Calculated properties

* TiAu (space group Pmma, no. 51), under an applied pressure of 9 GPa: WC net magnetic moment μ 0.20 μ_B/atom
* rutile VO2 (space group P42/mnm), +2% uniaxial strain along [001]: PBEsol net magnetic moment μ 0.33 μ_B/atom
* CoCu (space group C2/m), R-3m order: r2SCAN net magnetic moment μ 0.89 μ_B/atom
* MnFe2Ni9 (space group P4/mmm, no. 123): RPBE net magnetic moment μ 1.22 μ_B/atom